| compound | space group | theory | result |
|---|---|---|---|
| Zr6FeP2 | P-62m | r²SCAN | highest spin moment in any atom-centred sphere 1.78 Bohr magnetons |
| La12Fe6Sb | Im-3 | r²SCAN | highest spin moment in any atom-centred sphere 2.32 Bohr magnetons |
| Cr6AlGe | Pm-3 | r²SCAN | highest spin moment in any atom-centred sphere 2.23 Bohr magnetons |
| Mn2Pd6Sb | C2/m | r²SCAN | highest spin moment in any atom-centred sphere 4.11 Bohr magnetons |
| Li3TiV2O6 | P-1 | r2SCAN+U | highest spin moment in any atom-centred sphere 1.73 Bohr magnetons |
| Ra2CuUS5 | Cmc21 | r2SCAN+rVV10 | highest spin moment in any atom-centred sphere 1.24 Bohr magnetons; stabilization energy of the best altermagnetic state over the best competing magnetic state -4.3 meV per magnetic atom |
| Hf3RuCu2 | P4/mmm | r²SCAN | highest spin moment in any atom-centred sphere 0.29 Bohr magnetons |
| Ac5Nb2O12 | C2/m | r²SCAN | highest spin moment in any atom-centred sphere 0.21 Bohr magnetons |
| GdCo2Ge2 | I4/mmm | r²SCAN | highest spin moment in any atom-centred sphere 7.13 Bohr magnetons |
| Mn2Ru5 | C2/c | r²SCAN | highest spin moment in any atom-centred sphere 3.30 Bohr magnetons; stabilization energy of the best altermagnetic state over the best competing magnetic state -86 meV per magnetic atom |
| SrCrN2 | Cmce | r²SCAN | highest spin moment in any atom-centred sphere 1.08 Bohr magnetons; stabilization energy of the best altermagnetic state over the best competing magnetic state -167 meV per magnetic atom |
| CaFeTi2N4 | Cmcm | r²SCAN | highest spin moment in any atom-centred sphere 2.66 Bohr magnetons |
| PuPb2 | I41/amd | r²SCAN | highest spin moment in any atom-centred sphere 5.33 Bohr magnetons; stabilization energy of the best altermagnetic state over the best competing magnetic state -26 meV per magnetic atom |
| Zn2CoTeO6 | C2/c | r2SCAN+U | highest spin moment in any atom-centred sphere 2.60 Bohr magnetons |
| CrRh4IrGa2 | P4/mmm | r²SCAN | highest spin moment in any atom-centred sphere 2.50 Bohr magnetons |
| RbTlNpSe3 | P21/m | r2SCAN+rVV10 | highest spin moment in any atom-centred sphere 3.03 Bohr magnetons |
| NiPt9Ga2 | P4/mmm | r²SCAN | highest spin moment in any atom-centred sphere 1.13 Bohr magnetons |
| Fe(SO4)2 | C2/m | r2SCAN+U+rVV10 | highest spin moment in any atom-centred sphere 3.57 Bohr magnetons |
| Ti8In | I4/mmm | r²SCAN | highest spin moment in any atom-centred sphere 0.42 Bohr magnetons |
| FeGa2Cl8 | C2/c | r2SCAN+U+rVV10 | highest spin moment in any atom-centred sphere 3.63 Bohr magnetons |
| CuNiSe4 | P21/c | r²SCAN | highest spin moment in any atom-centred sphere 1.11 Bohr magnetons; splitting between spin-up and spin-down bands averaged over the top 1 eV of filled states 0.064 eV; splitting between spin-up and spin-down bands averaged over the bottom 1 eV of empty states 0.055 eV; stabilization energy of the best altermagnetic state over the best competing magnetic state 31 meV per magnetic atom |
| C6H12Cl2MnN4O2 | P21/c | r2SCAN+rVV10 | highest spin moment in any atom-centred sphere 4.23 Bohr magnetons; splitting between spin-up and spin-down bands averaged over the top 1 eV of filled states 0.001 eV; splitting between spin-up and spin-down bands averaged over the bottom 1 eV of empty states 0.010 eV; stabilization energy of the best altermagnetic state over the best competing magnetic state 0.0 meV per magnetic atom |
| RuBrCl6 | C2/c | r2SCAN+rVV10 | highest spin moment in any atom-centred sphere 1.57 Bohr magnetons; stabilization energy of the best altermagnetic state over the best competing magnetic state -9.6 meV per magnetic atom |
| Ba2ZnUSe5 | Cmc21 | r2SCAN+rVV10 | highest spin moment in any atom-centred sphere 1.99 Bohr magnetons; stabilization energy of the best altermagnetic state over the best competing magnetic state -1.0 meV per magnetic atom |